monoclinic La4PtS2Se (P2/m), neutral S vacancy (site 2 of 2), 32-atom cell, from the pure elements by MACE-MPA-0 (machine-learned potential) => energy of formation 4.26 eV
monoclinic BaCrO6Se (C2), neutral O interstitial, 27-atom cell, from the pure elements by MS0 (remark: doubtful: it includes the strain energy of another functional's geometry) => energy of formation 0.77 eV
cubic BaSiSr (F-43m), neutral Sr vacancy, 24-atom cell, from the pure elements by r²SCAN => energy of formation 2.10 eV
tetragonal BaIr2Sn2 (I4/mmm), neutral Ba vacancy, 25-atom cell, from the pure elements by PET-OMat-S (machine-learned potential) => energy of formation 2.58 eV
tetragonal Al2CoIr2MnTi2 (P-4m2), neutral antisite Co on the Mn sublattice, 32-atom cell, from the pure elements by SOGGA (remark: doubtful: it includes the strain energy of another functional's geometry) => energy of formation -0.19 eV
CaIn2TiO6 (R3), neutral Ti vacancy, 40-atom cell, from the pure elements by GGA-PBEsol => energy of formation 15.71 eV
orthorhombic CuPd5Sn2 (Pbam), neutral Pd vacancy (site 1 of 3), 32-atom cell, from the pure elements by GGA-PBEsol => energy of formation 1.33 eV
orthorhombic La3Pd (Cmcm), neutral antisite La on the Pd sublattice, 24-atom cell, Pd-rich by r²SCAN => energy of formation 2.64 eV
tetragonal NaRbSe (P4/nmm), neutral antisite Na on the Rb sublattice, 24-atom cell, from the pure elements by HSE (remark: doubtful: it includes the strain energy of another functional's geometry) => energy of formation 0.54 eV
cubic CaCdF6Rb2 (Fm-3m), neutral Ca interstitial, 40-atom cell, from the pure elements by DFT-LDA => energy of formation 2.97 eV
Mg3CdZn2O6 (C222), neutral Cd-on-Zn antisite, 24-atom cell, from the pure elements by r²SCAN => energy of formation 1.17 eV
MnPt8 (I4/mmm), neutral Mn-on-Pt antisite (next to 1 Mn and 11 Pt), 27-atom cell, Pt-rich by r2SCAN+rVV10 (remark: doubtful: it includes the strain energy of another functional's geometry) => energy of formation 0.70 eV